Calculations on trigonal Ba2Bi2Se5 (P-3m1) with rev-vdW-DF2 yield an energy of formation of -1.10 eV/atom.
With TPSS, we obtain for Hg7S4Se3 (R3m) (remark: doubtful: it includes the strain energy of another functional's geometry) an energy of formation of -0.11 eV/atom.
Calculations on MgO (F-43m) with GGA-PBE yield an energy of formation of -2.63 eV/atom. In the lab, MgO (periclase, Fm-3m) shows a formation enthalpy of -601.24 kJ/mol, or -3.1157 eV/atom (298.15 K).
With AM05, we obtain for trigonal Fe8PtNi3 (P-3m1) (remark: doubtful: it includes the strain energy of another functional's geometry) an energy of formation of 0.09 eV/atom.
Calculations on tetragonal PbGeSi14 (P-42m) with rSCAN (remark: doubtful: it includes the strain energy of another functional's geometry) yield an energy of formation of 0.09 eV/atom.
With r²SCAN, we obtain for trigonal Ta2NbN3 (P3) (remark: doubtful: it includes the strain energy of another functional's geometry) an energy of formation of -1.33 eV/atom.
Calculations on tetragonal CaBiS2F (P4/nmm) with PET-MAD-S 1.6+D3(BJ) (machine-learned potential) yield an energy of formation of -2.06 eV/atom.
Calculations on orthorhombic ordered Ga0.4In0.6P (Imm2) with GGA-PBEsol yield an energy of formation of -0.27 eV/atom.
Calculations on tetragonal ordered Hg0.5Zn0.5Te (P-4m2) with r2SCAN+D3(BJ) (remark: doubtful: it includes the strain energy of another functional's geometry) yield an energy of formation of -0.36 eV/atom.
With PW91, we obtain for Ti6MgAlC2 (P4/mmm) (remark: doubtful: it includes the strain energy of another functional's geometry) an energy of formation of -0.51 eV/atom.
Calculations on W3VS8 (Pmm2) with GGA-PBEsol (remark: doubtful: it includes the strain energy of another functional's geometry) yield an energy of formation of -0.98 eV/atom.
With GGA-PBE, we obtain for CaSnS2 (R-3m) an energy of formation of -1.25 eV/atom.
With SevenNet-l3i5 (machine-learned potential), we obtain for tetragonal ordered Ba0.5Ca0.5PbO3 (P4/mmm) an energy of formation of -1.57 eV/atom.
With PBE+D3(BJ), we obtain for tetragonal zirconium disulphide (I41/amd) an energy of formation of -1.55 eV/atom. When ZrS2 (hexagonal, P-3m1) is measured, the formation enthalpy is -577.4 kJ/mol (298 K).
With rSCAN, we obtain for trigonal PbGe7 (P3m1) (remark: doubtful: it includes the strain energy of another functional's geometry) an energy of formation of 0.13 eV/atom.
With PET-OMAD-S (machine-learned potential), we obtain for rhombohedral Li6InAuS4 (R-3) an energy of formation of -0.86 eV/atom.
Calculations on rhombohedral MgIrP2 (R3m) with LDA (remark: doubtful: it includes the strain energy of another functional's geometry) yield an energy of formation of -0.14 eV/atom.
Calculations on monoclinic MgFeSe2 (Cm) with GGA-PBE yield an energy of formation of -0.58 eV/atom.
With LDA, we obtain for monoclinic SnMoTe4 (P2/m) (remark: doubtful: it includes the strain energy of another functional's geometry) an energy of formation of -0.08 eV/atom.
With GGA-PBE, we obtain for Pb2CGe (P-4m2) an energy of formation of 0.99 eV/atom.
Calculations on hexagonal EuRu6Ga3Ge (P-6m2) with PBE+U yield an energy of formation of -0.03 eV/atom.
Calculations on rhombohedral PbSiC2 (R3m) with SevenNet-l3i5 (machine-learned potential) yield an energy of formation of 0.84 eV/atom.
Calculations on rhombohedral BaAl2ZrO6 (R32) with GGA-PBEsol yield an energy of formation of -2.98 eV/atom.
With PET-MAD-S 1.6 (machine-learned potential), we obtain for rhombohedral ordered Ge0.9Si0.1 (R3m) an energy of formation of 0.00 eV/atom.